crystal	symmetry	case	functional	remark	result
AuNb	No. 123	-	BEEF-vdW	-	compression modulus 167 GPa
CoO2Pt delafossite	-	-	r2SCAN+rVV10	-	atomic volume 10 Å^3/atom
Zr4CN2	I-4m2	-	rev-vdW-DF2	-	average DOS within approximately ±0.2 eV of the Fermi level 0.633 states/eV per atom
Cu3Ge	I4/mmm	-	rVV10	doubtful: it includes the strain energy of another functional's geometry	ΔE relative to Pm-3m 2.41 meV/atom
CSn	No. 156	+2.4% equibiaxial strain in (0001)	MACE-MPA-0 (machine-learned potential)	-	energy relative to the unstrained structure 12.96 meV/atom; average of the two in-plane principal stresses (tension taken as positive) 4.910 GPa
GaAl4Sb3As2	R3m	-	HSE06	-	calculated Eg 0.6 eV
ordered Cd0.8Zn0.2O	No. 79	-	PBEsol	-	ΔHf -1.1 eV per atom
AgHf2NZr	No. 123	-	PBEsol	-	ΔHf -0.8 eV per atom
Be2HgS4Zn	No. 111	-	r2SCAN	-	εs 10
AlMnRu	No. 129	-	r2SCAN	-	ΔHf -0.2 eV per atom
Ag3NaSe4Zr	No. 215	+1% equibiaxial strain in (111)	PET-OMAD-S (machine-learned potential)	-	atomic volume 27 Å^3/atom
RbK2WS4	I-42m	-	LDA	-	atomic volume 27 Å^3/atom
Au2Cd3Ir	No. 123	in the Mg3IrAu2 lattice	BEEF-vdW	-	average DOS within approximately ±0.2 eV of the Fermi level 0.278 states/eV per atom
HfSnTi	No. 107	-	PET-OMat-S (machine-learned potential)	-	lowest zone-centre optic mode frequency (negative when imaginary) 139.5 1/cm
SrAlSi	I41md	on the lattice of SrGaSi	rSCAN	-	average DOS within approximately ±0.2 eV of the Fermi level 0.396 states/eV per atom
As6Mg4NbV	No. 8	-	r2SCAN	-	ΔHf -0.4 eV per atom